Computed values

| Formula | Space group | System | Method | Remark | Result | observed |
|---|---|---|---|---|---|---|
| Ca2AgCuS2F2 | P-4m2 | - | GW (G0W0 from PBE) | - | onset of the high-absorption region (α ≥ 10/μm) 3.927 eV; spectral reflectance at 589 nm 17.68 %; index of refraction n for 589 nm light 2.451; extinction coefficient at 589 nm 0.009; index of refraction n for 193 nm light 2.060; extinction coefficient at 193 nm 1.661 | - |
| Co2Pt5Zr | No. 139 | non-spin-polarized | HSE06 | - | electronic DOS in a window of about ±0.4 eV centered on the Fermi energy 0.507 states/eV per atom; energy difference ΔE relative to the calculation started from ferromagnetic (FM) order 2038 meV per Co atom | - |
| Zr3CO | No. 148 | - | SevenNet-0 (machine-learned potential) | - | GH 45.04 GPa; polycrystalline Young's modulus (Hill) 122.9 GPa; elastic tensor component C11 218.8 GPa; elastic tensor component C12 119.0 GPa; elastic tensor component C13 121.5 GPa; elastic tensor component C33 202.9 GPa | - |
| Sr2Pt4Ga3Al | P-4m2 | +2% uniaxial strain along [001], other dimensions held | MGGAC | - | calculated VBM–CBM gap 0.00 eV | - |
| GaAlCu3NiHf2 | No. 156 | ε_biax = +1.5% in the (0001) plane | r2SCAN | - | V/N 15.0 A^3/atom | - |
| Bi2Ag3Ce | No. 164 | - | LDA | - | calculated VBM–CBM gap 0.00 eV | - |
| Au2AgCo2Zn2 | C2/m | - | HSE06 | doubtful: it relaxed to a cell whose proportions differ from the given one's by over 8% | magnetization M 0.55 μB/atom | - |
| C40 CrSi2 | - | +0.5% axial strain in the [0001] direction | HSE06 | - | calculated VBM–CBM gap 1.24 eV | unstrained CrSi2 (P6222): band gap = 0.3 eV (approximate) |